Calculated properties

| Crystal | Space group | System | Functional | Remark | Luminescence band width at room temperature for capture of an electron by the defect with charge 0 [eV] |
|---|---|---|---|---|---|
| baddeleyite (zirconia) | - | point defect N$_{O}$, site multiplicity 4, Wyckoff letter e, coordinates 0.05 0.76 0.02 | r²SCAN with HSE06 band edges | further charges may be stable | 0.67 |
| InGa$_2$Te$_3$ | C2/m | point defect Br$_{Te}$, Wyckoff 4i, at 0.47 0 0.68 in direct coordinates | r²SCAN+rVV10 with HSE06 band edges | - | 0.36 |